r2SCAN ΔSCF predicts that a Zn atom (with a share of the trapped electrons; neighbours O at 2.00, 2.02 and 2.05 Å; nearest metal Zn at 2.51 Å; 1.75 Å from the defect) at an O vacancy (charge 0; the missing O was bonded to 1 Ga and 3 Zn; nearest metals Zn at 1.7 Å, Zn at 1.8 Å, Ga at 1.8 Å, Zn at 2.6 Å and In at 3.4 Å) in a-InGaZnO4 (remark: not checked against measurements; a learned potential made the glass) has a Zn 2p core-level shift (CLS) from the mean Zn binding energy in the pristine film of 0.18 eV.
HSE06 ΔSCF on r2SCAN geometries predicts that a Zn atom (neighbours O at 1.92, 1.93, 2.01 and 2.07 Å; nearest metal Ga at 3.07 Å; 2.28 Å from the defect) at interstitial H (charge +1; as a hydroxyl; nearest metals Zn at 2.3 Å, Ga at 2.4 Å, Zn at 2.7 Å, In at 2.8 Å and Ga at 2.9 Å) in amorphous In-Ga-Zn oxide (In:Ga:Zn = 3:1:2) (remark: not checked against measurements; a learned potential made the glass; without the cell's charged background, about 0.2 eV higher per unit of positive charge) has a Zn 2p core-level shift (CLS) from the mean Zn binding energy in the pristine film of 0.49 eV.
HSE06 ΔSCF on r2SCAN geometries gives a Zn atom (neighbours O at 1.94, 1.97, 1.97 and 2.10 Å; nearest metal In at 3.05 Å; 2.45 Å from the defect) at interstitial H (charge +1; as a hydroxyl; nearest metals Zn at 2.3 Å, Zn at 2.5 Å, In at 2.5 Å, In at 2.7 Å and In at 2.9 Å) in amorphous multicomponent oxide with In, Ga and Zn cations in a mole ratio of 5:1:6 (remark: not checked against measurements; a learned potential made the glass; without the cell's charged background, about 0.2 eV higher per unit of positive charge) a Zn 2p core-level shift (CLS) from the mean Zn binding energy in the pristine film of 0.66 eV.
r2SCAN ΔSCF gives a Zn atom (neighbours O at 1.92, 1.95, 1.99 and 2.04 Å; nearest metal Zn at 2.92 Å) in amorphous multicomponent oxide with In, Ga and Zn cations in a mole ratio of 2:1:2 (undefected host, quenched structure no. 2) (remark: not checked against measurements; a learned potential made the glass) a Zn 2p core-level shift (CLS) from the mean Zn binding energy in the pristine film of -0.18 eV.